Computed values

Arsenic substituting for selenium (AsSe) in ordered GeSe<sub>0.25</sub>S<sub>0.75</sub> (P-1, #2) (chemically ordered alloy) was studied in r2SCAN+rVV10, where its QTAIM charge of the As atom with the defect in the 0 charge state equals -0.50 e and its QTAIM charge of the As atom with the defect in the -1 charge state equals -0.62 e.
An interstitial arsenic atom (As<sub>i</sub>) in rhombohedral Bi<sub>2</sub>Se<sub>3</sub> was studied in r2SCAN+rVV10, where its QTAIM charge of the As atom with the defect in the +3 charge state equals 0.68 e and its QTAIM charge of the As atom with the defect in the -1 charge state equals -0.13 e.
Arsenic substituting for antimony (AsSb) in ordered Ga<sub>0.5</sub>Al<sub>0.5</sub>Sb (P-4m2, #115) (chemically ordered alloy) was studied in r2SCAN+rVV10, where its QTAIM charge of the As atom with the defect in the 0 charge state equals -1.40 e.